DFT results

interstitial H in amorphous In-Ga oxide (In:Ga = 3:1), charge +1, as a hydroxyl whose O is bonded to Ga at 1.91 Å, In at 2.22 Å, In at 2.27 Å, with the next O 1.68 Å from H by r²SCAN (remark: a learned potential made the glass; this method's wavenumbers just missed their lab check) => ω(O-H), harmonic stretch 3160 1/cm, d(O–H) 0.994 Å, net Bader charge of H 0.62 e